{"compound": "Zr(CH2)(CH3)Cp2 adsorbed on Al-terminated D023-ZrAl3(110)", "method": "rev-vdW-DF2", "remark": "this method missed its lab check", "E_form (ref. Zr(s), CH₄(g), H₂(g)) [eV]": 9.67}
{"compound": "orthorhombic Si₂CN₄", "space_group": "Aea2", "system": "phosphorus interstitial defect", "method": "r2SCAN with HSE06 band edges", "remark": "a lower state may be missing; the host's gap may be too narrow", "(1+/0) CTL above the VBM [eV]": 2.16, "(1+/0) CTL below the CBM [eV]": 3.61, "(0/1-) CTL above the VBM [eV]": 2.79, "(0/1-) CTL below the CBM [eV]": 2.98}
{"compound": "pristine monoclinic HfO₂(001)", "system": "etch step *HfBr2 + HBr(g) → *HfBr2-Br + H (on 1 O), where Br is shared with Hf (HBr splitting its H-Br bond; once the site has reacted with 2 HBr), simulation cell with a 1.06 nm² cross-section parallel to the surface", "method": "rev-vdW-DF2//r2SCAN+rVV10", "remark": "not checked against measurements; other bonds change too; the product isn't quite the equation's; the surface is metastable, as it has a lower form", "reaction energy referenced to the separated reactants [eV]": -1.18}
{"compound": "bare Ge(100), with buckled dimers (p(2×2))", "system": "adsorbed product of the step InMe2* → InMe* + Me* (earlier: InMe3 dissociates at its bond to Me), coverage 0.78 per nm²", "method": "r2SCAN on r2SCAN+rVV10 geometries", "remark": "the product may have lower forms", "ΔVL on adsorption with respect to the adsorbate-free substrate [eV]": -0.57}
{"compound": "monolayer of In₂Se₂Te adopting the α-In₂Se₃ structure, layer sequence Te–In–Se–In–Se from top to bottom", "system": "relaxed starting from the polar arrangement, bottom metal 4-fold, top metal 6-fold coordinated", "method": "r2SCAN+rVV10", "remark": "not checked against measurements; rough, as the gap is nearly or fully closed; another form is lower than the polar one", "vacuum-aligned VBM at Γ (upper-side vacuum) [eV]": -5.560, "conduction band minimum at Γ relative to the top vacuum level [eV]": -5.421}
{"compound": "BN", "space_group": "F-43m", "system": "Mg on B's site next to a vacancy of N, charge 0, atom: Mg with 3 N at 1.91 Å and 3 B at 2.36 Å, part of the defect", "method": "r2SCAN ΔSCF", "remark": "such values missed their lab check, which had only other elements; the frozen core may make Mg's shifts 10 to 20% too large", "Mg 2p BE shift referenced to the magnesium-on-boron defect with charge -1 [eV]": 1.47, "initial-state contribution to the Mg 2p core-level shift relative to substitutional Mg on the B site in charge state -1 [eV]": 1.60, "final-state contribution to the Mg 2p core-level shift relative to Mg on the B site in charge state -1 [eV]": -0.13}
{"compound": "(101) surface of α-cristobalite SiO₂ with 4.9 Q³ silanols/nm²", "system": "loss peak (mostly the symmetric O-H stretch of hydrogen-bonded OH2 bonded to La) in the infrared difference spectrum (after less before, reacting groups only, field normal to the surface, 20 cm-1 line width) of the step La-O-H* + HfCl4 → La-O-HfCl3* + HCl (earlier: LaCp3 binds at O-H and loses Cp as CpH, then H2O replaces the grafted group's Cp with OH, releasing CpH (twice)), cell covering 1.6 square nanometres", "method": "r2SCAN+rVV10", "remark": "not checked against measurements; other bonds also changed, which the equation doesn't show; the product may have lower forms", "loss of infrared intensity per cell, expressed as that of a single line of equal height [km/mol]": 62}
{"compound": "reaction N₂H₄* → NH₂NH* + H* on Ru(0001) precovered with 1.3 COD per nm²", "system": "1.59 nm² cell, cod: 1,5-cyclooctadiene", "method": "harmonic transition-state theory on r2SCAN+rVV10//rev-vdW-DF2", "remark": "the same calculation in rev-vdW-DF2 missed its lab check on clean surfaces' barriers; any barrier to entering the layer is left out", "log10 of the reactive sticking coefficient at 300 °C, neglecting site blocking by the layer": 0.0}